rVV10 gives V3Se2 (space group I4/mmm, no. 139) (using the V3S2 cell parameters) (remark: without LO-TO splitting) a top zone-centre optical mode of 370 cm-1.
GGA-PBEsol predicts that CaPtSe6 (space group P-1, no. 2) (using the BaPtSe6 cell parameters) (remark: without LO-TO splitting) has a top zone-centre optical mode of 238 cm-1.
r²SCAN gives ReNbB2 (space group Amm2, no. 38) (remark: without LO-TO splitting) a top zone-centre optical mode of 700 cm-1.
GGA-PBEsol gives AlSiCN (space group P3m1, no. 156) (at 2 GPa) (remark: without LO-TO splitting) a top zone-centre optical mode of 801 cm-1.
GGA-PBEsol gives cubic Cs2NaAlF6 (space group Fm-3m, no. 225) (biaxial ε_∥ = -1%, (001) plane) (remark: without LO-TO splitting) a top zone-centre optical mode of 524 cm-1.
r²SCAN predicts that ZrCuGa2 (space group P4/nmm, no. 129) (remark: without LO-TO splitting) has a top zone-centre optical mode of 253 cm-1.
PET-MAD-S 1.6 (machine-learned potential) gives Ba4S3O (space group C2/m, no. 12) (remark: without LO-TO splitting) a top zone-centre optical mode of 282 cm-1.
GGA-PBEsol predicts that BeZnHg4Se4Te2 (space group Cm, no. 8) (at 4 GPa) (remark: without LO-TO splitting) has a top zone-centre optical mode of 486 cm-1.